cation-first AlP-on-SiGe heterojunction at a strain of +2.2%
functional: GGA-PBEsol
magnitude of ε_barrier: 3.78 %

cation-first Ga2AsSb-on-InAs heterojunction at a strain of +0.6%
functional: GGA-PBEsol
magnitude of ε_barrier: 4.04 %

In4P3As on In2PAs (ε = +0%) with anion-first stacking
functional: GGA-PBEsol
magnitude of ε_barrier: 0.881 %

In4PAs3 on AlIn3As4 at +0.5% strain, cation first
functional: GGA-PBEsol
magnitude of ε_barrier: 0.345 %

AlGaAs2 on GaAs at −1.3% strain, anion first
functional: GGA-PBEsol
magnitude of ε_barrier: 1.43 %

AlAs on InAs at −0.5% strain, cation first
functional: GGA-PBEsol
magnitude of ε_barrier: 6.72 %